Calculations on CaAl4Si2O11 [#9] with r²SCAN yield an electrons per atom (filled shells, Al 3p) of 0.7, a band centre from the valence band top (filled shells, Al 3p) of -4.08 eV, an electrons per atom (filled shells, Si 3p) of 0.9, a band centre from the valence band top (filled shells, Si 3p) of -5.22 eV, an electrons per atom (filled shells, O 2p) of 5.2 and a band centre from the valence band top (filled shells, O 2p) of -3.02 eV.

With r2SCAN+rVV10, we obtain for Sn5AsTe4 [I4] a states at Fermi level with spin-orbit coupling of 0.36 per eV per atom.